Simulation summary

rev-vdW-DF2 gives 1T-ZrSe2 (space group P-3m1) a C33 of 40.80 GPa, a C44 of 12.78 GPa and a νH of 0.209. HSE06 hybrid DFT predicts that rock-salt ScP (space group #225) (remark: doubtful: it includes the strain energy of another functional's geometry) has a total energy with respect to the NiAs structure type of -112.9 meV atom⁻¹. r2SCAN meta-GGA gives Sc2Cu2Al2InSn (space group #65) (ε_biax = +1.5% in the (100) plane) a unit-cell edge length a of 8.135 Å, a b-axis lattice constant of 8.445 Å, a unit-cell parameter c of 4.214 Å, a mass per unit volume of 5.787 g/cc, an average nearest-neighbor distance ⟨dNN⟩ of 2.899 Å and a shortest Sc–neighbor distance in the first coordination shell of 2.929 Å. optB88-vdW gives Mg2In3 (space group #166) (remark: doubtful: it includes the strain energy of another functional's geometry) an enthalpy of formation of -0.05 eV atom⁻¹. DFT (PBEsol) gives KAuSe2 (space group #127) a Voigt–Reuss–Hill shear modulus of 11.39 GPa, an E_Hill of 29.45 GPa, a C11 of 30.07 GPa, a C12 of 14.08 GPa and a C13 of 13.32 GPa. PET-OMat-S (machine-learned potential) predicts that Fe3Pd2Pt4Ni3 (space group #10) (remark: without LO-TO splitting) has a top zone-centre optical mode of 231 1/cm. HISS predicts that C22H4F8O2 (space group #2) (P = 6 GPa) has a computed VBM–CBM gap of 2.19 eV. DFT (PBEsol) predicts that RuCuCo (space group #156) has a net magnetic moment μ of 0.49 μB/atom. DD-PBE0 gives Cd2TeSO8 (space group #115) (P = 1 GPa) (remark: doubtful: the cell may not be fully relaxed) a computed smallest valence-to-conduction band gap at the same k-point of 6.884 eV. r2SCAN meta-GGA predicts that Li4Nb4SO7 (space group #8) (ε_biax = +2.25% in the (001) plane) has a hole effective mass (harmonic mean over directions) of 0.733 m0, a strain energy of 9.281 meV atom⁻¹ and a mean in-plane normal stress in the tension-positive convention of 6.420 GPa. DFT (PBEsol) predicts that RuIrO4 (space group #65) (+1% [010] uniaxial strain) has a volume per atom of 10.5 A^3/atom. OFR2 gives V2Pd3Au3 (space group #69) an enthalpy of formation of -0.12 eV atom⁻¹. MS1 gives CrFe5Al2 (space group #139) (uniaxial strain ∥ [001]: +2.4%, transverse dimensions constant) a computed VBM–CBM gap of 0.00 eV. HSE06+D3 gives C20H28Br2O4 (space group #14) (P = 4 GPa) a computed smallest valence-to-conduction band gap at the same k-point of 4.772 eV. DFT (PBEsol) predicts that Mg2AgAl (space group #194) (cell parameters taken from Mg2CuAl) has a computed VBM–CBM gap of 0.00 eV. DFT (PBEsol) predicts that Fe3Pt2 (space group I4/mmm) has a maximum site-projected spin moment of 2.690 μ_B, a magnetocrystalline anisotropy per atom (positive favours an easy axis over an easy plane) of -0.439 meV atom⁻¹, a magnetocrystalline anisotropy energy density (positive for an easy axis) of -5.477 MJ/m³ and an orbital magnetic moment of the most magnetic element of 0.042 μ_B.